Crystal & Case & Functional & Remark & Quadrupole coupling C_Q of ¹⁷O [MHz] \\
\hline
amorphous InGaZnO$_{4}$ & O atom (bonded to 1 In and 2 Ga; to 1 In, 2 Ga and 1 Zn without the defect; 2.49 Å from the defect) at an O vacancy (charge 0; the missing O was bonded to 2 In, 1 Ga and 1 Zn; nearest metals In at 2.0 Å, In at 2.1 Å, Ga at 2.4 Å, Zn at 2.4 Å and In at 3.2 Å) & LAK on r²SCAN geometries & such values missed their lab check; a learned potential made the glass & 3.97 \\